| formula | symmetry | system | method | result |
|---|---|---|---|---|
| ordered Sn0.125Si0.375Ge0.5 | P-43m | - | PET-OMat-S (machine-learned potential) | lowest zone-centre optic mode frequency (negative when imaginary) 70.11 cm^-1 |
| ZrAl2Sn | Pmm2 | - | PBE | lowest zone-centre optic mode frequency (negative when imaginary) 46.20 cm^-1 |
| 2H-WSe2 | P63/mmc | at 3 GPa | PBE+D3(BJ) | lowest zone-centre optic mode frequency (negative when imaginary) 34.38 cm^-1 |
| Ga2AlPAs2 | P3m1 | biaxially strained by +0.75% in the (11-20) plane | PBEsol | lowest zone-centre optic mode frequency (negative when imaginary) 55.93 cm^-1 |
| CaCdGeSe3 | P-6 | - | PBE | lowest zone-centre optic mode frequency (negative when imaginary) -165.7 cm^-1 |
| ordered W0.5Mo0.5SSe | P3m1 | biaxially strained by +4.5% in the (0001) plane | rev-vdW-DF2 | lowest zone-centre optic mode frequency (negative when imaginary) 16.52 cm^-1 |
| rock-salt PbTe | Fm-3m | +1% uniaxial strain along [001] | PET-MAD-S 1.6 (machine-learned potential) | lowest zone-centre optic mode frequency (negative when imaginary) 19.73 cm^-1 |
| cubic MgPb2TeO6 | - | biaxially strained by +0.75% in the (001) plane | PBEsol | lowest zone-centre optic mode frequency (negative when imaginary) -122.1 cm^-1 |
| ordered W0.5Mo0.5Si2 | Cmmm | biaxially strained by -3% in the (100) plane | PET-OMAD-S (machine-learned potential) | lowest zone-centre optic mode frequency (negative when imaginary) 191.0 cm^-1 |
| KCaBi | P4/nmm | - | LDA | lowest zone-centre optic mode frequency (negative when imaginary) 57.20 cm^-1 |
| ordered Cd0.25Mg0.75Se0.25Te0.75 | Pmm2 | - | MACE-MPA-0 (machine-learned potential) | lowest zone-centre optic mode frequency (negative when imaginary) 37.14 cm^-1 |
| ordered PdSe0.5Te0.5 | P-6m2 | +2% biaxial strain in (0001), no Poisson relaxation | PBE | lowest zone-centre optic mode frequency (negative when imaginary) 59.44 cm^-1 |
| Co2NI | P-4m2 | - | PET-MAD-S 1.6 (machine-learned potential) | lowest zone-centre optic mode frequency (negative when imaginary) 62.44 cm^-1 |
| Hf2ZrVO8 | C2/m | - | MACE-MPA-0 (machine-learned potential) | lowest zone-centre optic mode frequency (negative when imaginary) -78.45 cm^-1 |
| ordered BiGa0.5In0.5O3 | P-6m2 | - | SevenNet-0+D3(BJ) (machine-learned potential) | lowest zone-centre optic mode frequency (negative when imaginary) 48.01 cm^-1 |
| alpha-RbAlF4 | P4/mbm | - | PBE | lowest zone-centre optic mode frequency (negative when imaginary) 38.25 cm^-1; mean electronic dielectric constant ε∞ 2.044; isotropically averaged refractive index n(λ → ∞) 1.430; birefringence Δn (ne − no) -0.012 |
| ordered Ga0.25Al0.75N | P3m1 | -0.8% uniaxial deformation along [0001] | PET-MAD-S 1.6+D3(BJ) (machine-learned potential) | lowest zone-centre optic mode frequency (negative when imaginary) 137.1 cm^-1 |
| AgGaSeTe | P4/mmm | - | r²SCAN | lowest zone-centre optic mode frequency (negative when imaginary) -86.06 cm^-1 |
| VW3 | Cmmm | biaxially strained by +2.4% in the (010) plane | PBEsol | lowest zone-centre optic mode frequency (negative when imaginary) 86.50 cm^-1 |
| EuPbTi2O6 | I-42m | - | MACE-MPA-0 (machine-learned potential) | lowest zone-centre optic mode frequency (negative when imaginary) -89.29 cm^-1 |
| Zn2PBr | P3m1 | - | LDA | lowest zone-centre optic mode frequency (negative when imaginary) 38.79 cm^-1 |
| ordered Zn0.5Cd0.5O | P4/mmm | biaxially strained by +1.2% in the (100) plane | MACE-MPA-0 (machine-learned potential) | lowest zone-centre optic mode frequency (negative when imaginary) -120.0 cm^-1 |
| La2RuBiO6 | Fm-3m | - | SevenNet-l3i5 (machine-learned potential) | lowest zone-centre optic mode frequency (negative when imaginary) -277.9 cm^-1 |
| PdNi6 | Immm | - | PET-OMat-S (machine-learned potential) | lowest zone-centre optic mode frequency (negative when imaginary) 85.54 cm^-1 |